DFT results

Formula; Space group; Theory; G_H [GPa]; Young's modulus (Voigt–Reuss–Hill average) [GPa]; Elastic stiffness constant C11 [GPa]; Elastic stiffness constant C12 [GPa]; Elastic stiffness constant C13 [GPa]; Elastic stiffness constant C33 [GPa]
trigonal CoNi₃TaGe; P3m1; MACE-MPA-0 (machine-learned potential); 60.19; 165.2; 336.5; 194.6; 149.3; 294.2